DFT results

- CdHg3Te4 (space group Amm2): hybrid DFT (HSE06) enthalpy of mixing ΔH_mix from the P42/mnm end members CdTe and HgTe 0.952 meV per atom